| formula | space group | case | method | remark | result |
|---|---|---|---|---|---|
| ferroelectric orthorhombic HfO₂ | - | P interstitial, using elemental reference phases for the atomic chemical potentials | r2SCAN with HSE06 band edges | a lower state may be missing; not checked against measurements | formation energy with Fermi level in mid gap 4.97 eV; most stable charge with Fermi level in mid gap 3 e |
| an adatom of F on free-standing monolayer 2H-MoSe2 | - | - | r2SCAN+rVV10 | not checked against measurements | binding energy of the free neutral atom to the sheet (positive if bound) 1.58 eV |
| melt-quenched amorphous InGaZnO₄ (quench rate 270 K/ps) | - | Ga atom (bonded to 4 O; 3.04 Å from the defect) at an O vacancy holding one H (charge -1; as H on metal; the missing O was bonded to 2 In and 1 Ga; nearest metals In at 1.8 Å, Ga at 2.1 Å, In at 2.4 Å, In at 3.5 Å and Ga at 3.5 Å) | LAK on r2SCAN geometries | such values missed their lab check; a learned potential made the glass; it may ionize in a larger cell; metals trap two of the electrons, and in HSE06 such forms are almost never as stable as charge +1; the sign means little, as η is near 1 | quadrupole coupling C_Q of ⁷¹Ga -15.1 MHz |
| layer of SiCl adsorbed on the silicon-terminated (210) face of HfSi (indexed with b < c < a) | - | surface cell area 1.07 nm² | r2SCAN+rVV10//rev-vdW-DF2 | not checked against measurements; at best metastable in rev-vdW-DF2; lies above a mixture of thinner and denser layers in rev-vdW-DF2 | mean formation energy per adsorbate (7.5 per nm², against SiH4(g), HCl(g) and H2(g)) -1.18 eV |
| a stack of amorphous HfO2 between TaN(001) electrodes | - | interface 2 | PBEsol | one small model of the interface; the same calculation in HSE06 failed its lab check | electron barrier from the Fermi level to the oxide's CBM 0.62 eV |
| W substituting for one Rh atom in the first layer of the Rh(110) surface | - | - | rev-vdW-DF2 | this method missed its lab check on pure metals | substitution energy (W taken from solid W, Rh returned to solid Rh) -0.42 eV; segregation energy (from the like site 5.2 Å deep, negative if this site is favored) 0.68 eV |
| a-Ga-Zn-O (cation ratio Ga:Zn = 1:1) | - | O vacancy (charge +1; the missing O was bonded to 2 Ga and 2 Zn; nearest metals Zn at 1.9 Å, Ga at 2.0 Å, Ga at 2.5 Å, Zn at 2.6 Å and Zn at 3.1 Å) | LAK on r2SCAN geometries | not checked against measurements; a learned potential made the glass; this form is never the stable one in HSE06 | standard deviation of the whole ESR pattern from In, Ga and H hyperfine splittings 32.1 mT; standard deviation of the whole ESR pattern from In, Ga and H hyperfine splittings (without the nucleus that adds most) 3.5 mT; participation ratio of the spin (as a share of a cell of about 160 atoms) 0.055 |
| C | Fd-3m | interstitial Li, charge -1, no free-carrier scattering | PBEsol (partly with r2SCAN force constants) + T-matrix and Boltzmann transport | the same calculation in r2SCAN missed its lab check on dopants that give free carriers; from a small supercell, whose images affect the defect strongly | threshold defect concentration (lowering the lattice thermal conductivity at 300 K by 10%) 2.9e+18 cm⁻³; threshold defect concentration (lowering the lattice thermal conductivity at 300 K by 50%) 4.3e+19 cm⁻³ |